Within DFT (r2SCAN), diffusion of the pair of substitutional Mn and a vacancy on Si sites along the (131) twin boundary in C54 TiSi2 (with a the shortest axis and c the longest) (remark: not checked against measurements) is found to have a ΔE_seg (reference: same defect in bulk TiSi2, negative = segregation favored) of -1.77 eV.